Calculated properties

* Cu4PbCaO6 (P21/m, #11), 2 + 2 superlattice: r²SCAN avg. distance from Ca to its 6 NNs 2.420 Å, avg. distance from Pb to its 6 NNs 2.544 Å